orthorhombic Pt2SiSn (No. 31), (001)-plane biaxial strain: +2%, cell clamped out of plane by GGA-PBEsol => DOS near E_F (about ±0.2 eV) 0.302 states/eV per atom, half-trace of the in-plane stress tensor (compression negative) 6.346 GPa
TiCo2Al (P4/mmm), -1.6% uniaxial strain along [001] by GGA-PBE => DOS near E_F (about ±0.2 eV) 0.645 states/eV per atom, average v_F 3.032 10⁵ m/s
CdSiSe2 (P-6m2) by GGA-PBE => DOS near E_F (about ±0.2 eV) 0.253 states/eV per atom
cubic ClF6PbRb2 (No. 225) by r²SCAN => DOS near E_F (about ±0.2 eV) 0.888 states/eV per atom
ZrMoO6 (Pmm2) by RPBE => DOS near E_F (about ±0.2 eV) 0.968 states/eV per atom
Ti4Co5Ni (P4/mmm) by GGA-PBEsol => DOS near E_F (about ±0.2 eV) 1.141 states/eV per atom, DOS spin polarization near E_F -14.99 %, largest atomic spin magnetic moment 0.407 Bohr magnetons
monoclinic Se4Ti3 (No. 12), +4.5% shear, axes [001] and [010] by vdW-DF-cx => DOS near E_F (about ±0.2 eV) 0.930 states/eV per atom, DOS spin polarization near E_F 33.38 %, largest atomic spin magnetic moment 0.740 Bohr magnetons
cubic Ge3V (No. 223), +1.5% axial strain along [111] at fixed cross-section by GGA-PBEsol => DOS near E_F (about ±0.2 eV) 0.558 states/eV per atom, largest atomic spin magnetic moment 1.332 Bohr magnetons, strain energy E_s 1.004 meV/atom, longitudinal stress in uniaxial tension (+) or compression (−) 1.482 GPa